formula; space group; case; method; remark; result
Mg2RhH2; I4/mmm; -; r²SCAN; -; formation energy -0.37 eV/atom
BaIBr; Pnma, orthorhombic; temperature: 300; Boltzmann equation in PET-MAD, on a structure that the potential relaxed and DFT didn't; -; "mean lattice thermal conductivity at 300 K by the Boltzmann equation in a learned potential 0.86 W/(m K); lattice thermal conductivity in its best direction at 300 K by the Boltzmann equation in a learned potential 0.93 W/(m K); lattice thermal conductivity in its worst direction at 300 K by the Boltzmann equation in a learned potential 0.81 W/(m K); ratio of the best direction's lattice thermal conductivity to the worst's at 300 K by the Boltzmann equation in a learned potential 1.14; mean lattice thermal conductivity with one isotope of each element at 300 K by the Boltzmann equation in a learned potential 0.86 W/(m K); mean width of the phonons, as a share of their frequency, at 300 K by the Boltzmann equation in a learned potential 3.1 %"
CaLaIn2; I4/mmm, tetragonal; -; r²SCAN; -; net magnetic moment 0.00 μB/atom
ReCuAl; P4/nmm, tetragonal; wavelength: 633, thickness: 10; r²SCAN+rVV10, from the optical spectrum; -; plasma energy of the free electrons 4.26 eV
ScReC2; P63/mmc, hexagonal; -; r²SCAN; -; "spin polarisation of the current, negative for the minority spin 0.0 %; lowest plasma frequency of any direction 0.28 eV; highest plasma frequency of any direction 2.39 eV; resistivity times mean free path 74.5 10⁻¹⁶ Ω m²; resistivity times mean free path, along the best axis 50.0 10⁻¹⁶ Ω m²; Fermi velocity 5.35 10⁵ m/s"
BiZnSeBr3; P3m1; -; r²SCAN+rVV10; -; "electron mass in the lightest direction 0.21 mₑ; electron mass in the heaviest direction 0.69 mₑ; density-of-states mass of the electrons 0.30 mₑ; electrons' distance to the next band at their edge 0.74 eV; electrons' least distance to the next band, among the states near their edge 0.58 eV; hole mass in the lightest direction 1.11 mₑ"
Pb(N3)Br; Pnma, orthorhombic; -; r²SCAN; -; net magnetic moment 0.00 μB/atom
CaMgNiH4; P213, cubic; -; r²SCAN+rVV10; -; volume 10.6 Å³/atom
CsTlPo4; P4/mmm; wavelength: 633, thickness: 10; GGA-PBE; -; "chroma C* 20; share of sunlight that a flat surface absorbs 35 %; transmittance of daylight through a film 10 nm thick 80 %; width of the hyperbolic range of photon energy 2.45 eV; contrast of the reflectance between polarisations at 633 nm 65 points"
Sr2OI2; Ibam; -; r²SCAN+rVV10; -; mean electron effective mass 0.50 m_e
Ni4Be3Si3; P3m1, trigonal; -; phonons alone in r²SCAN, at 300 K; -; mean free path of electrons at 300 K in r2SCAN 19.0 nm
Pb3SnS3I2; P3m1, trigonal; -; r²SCAN+rVV10; -; volume 30.4 Å³/atom
alpha-BaB2O4; -; -; r²SCAN; -; formation energy -2.90 eV/atom
Na3AuN4; P4/mmm, tetragonal; -; r²SCAN; -; "density 4.71 g/cm³; cohesive energy 3.37 eV/atom; states at Fermi level 0.459 per eV per atom"
BaAlSi; P-6m2, hexagonal; -; r²SCAN; -; phonon-limited resistivity at 300 K 73.3 μΩ cm
Hg3Ga2Te5Br2; C2, monoclinic; -; r²SCAN+rVV10; -; theoretical band gap 1.45 eV
NaIn2; Cmcm, orthorhombic; -; GGA-PBEsol; -; volume 25.4 Å³/atom
LaBiNb2O8; C2, monoclinic; -; GGA-PBEsol; -; net magnetic moment 0.00 μB/atom
NaTiON; Pbcm; -; r²SCAN; -; "electrons' least distance to the next band, among the states near their edge 2.01 eV; holes' least distance to the next band, among the states near their edge 0.82 eV; mean mass of the heavier carrier 0.27 mₑ"
KNbB2O6; Pmn21; -; r²SCAN; without LO-TO splitting; highest zone-center phonon frequency 1507 cm-1
SrAu2Al2; P4/nmm; -; r²SCAN+rVV10; -; formation energy -0.67 eV/atom
RhO(OH); R3m; compare: structure; LDA; -; "volume in LDA 8.84 Å³ per atom; formation energy in LDA -1.146 eV per atom"
Co3RhGe4; R3, rhombohedral; -; r²SCAN; -; root-mean-square Fermi velocity 1.70 10⁵ m/s
tetragonal Sr2MgMoO6; -; -; r²SCAN; -; "hole mass in the heaviest direction 3.16 mₑ; holes' distance to the next band at their edge 0.27 eV; electrons' least distance to the next band, among the states near their edge 0.56 eV; holes' least distance to the next band, among the states near their edge 0.00 eV; distance from the electrons' edge to the other spin's 0.00 eV; distance from the holes' edge to the other spin's 0.00 eV"
YBiO2(TeO3); Cm, monoclinic; -; r²SCAN; -; net magnetic moment 0.00 μB/atom
CaTl2Bi; Fm-3m, cubic; -; GGA-PBEsol; -; volume 29.2 Å³/atom
BaSrCu4Ga2; R-3m, rhombohedral; -; r²SCAN+rVV10; -; formation energy -0.26 eV/atom
LiCuSe; F-43m, cubic; -; a learned potential, at 300 K with vibrations, on a structure that the potential relaxed and DFT didn't; -; volume at 300 K with vibrations by a learned potential 16.61 Å³ per atom
RbAuCl3; Pm-3m, cubic; -; r²SCAN+rVV10; -; formation energy -1.23 eV/atom
C14 Laves phase KAu2; P63/mmc; -; PBEsol with the coupling to phonons; -; Sommerfeld coefficient γ 2.13 mJ/(mol K²)
beta-Y2Si2O7; C2/m, monoclinic; -; r²SCAN; -; net magnetic moment 0.00 μB/atom
SrCu2Si; P63/mmc, hexagonal; -; r²SCAN, from the optical spectrum; -; plasma energy of the free electrons 5.06 eV